First-principles data

Ca₃PbS₆Sr₂ (C2/m) was studied in r2SCAN+rVV10, where its theoretical band gap equals 2.8 eV.
Within RPA on RPBE's orbitals, for r2SCAN's lowest face, ordered Mg₀.₅Zn₀.₅S (P4̄m2) is found to have a γ_RPA of 0.65 J/m^2.
Al₂S₄Zn (I4̄) was studied in r2SCAN, where its magnetic moment equals 0.0 μB/atom.
Experiment gives GeSe2 (P21/c) a band gap of 2.5 eV (crystalline). beta-GeSe₂ (P2₁/c) was studied in HSE06, where its theoretical band gap equals 2.4 eV.
A neutral O vacancy in Al₆BaMg₆O₂₀Ti₂ (R3̄) was studied in r2SCAN+U, where its M_tot(with vacancy) − M_tot(pristine) equals 0.00 μB.
O₁₄PdRe₂TeZn₂ (P3̄1c) was studied in r2SCAN+rVV10, where its K0 equals 60 GPa.
Within PBEsol, GaLaNi (Pnma) is found to have a K0 of 82 GPa.
The (21̄1̄3) facet of Mo₃Te₄ (R3̄) was studied in r2SCAN, where its electron work function equals 5.2 eV.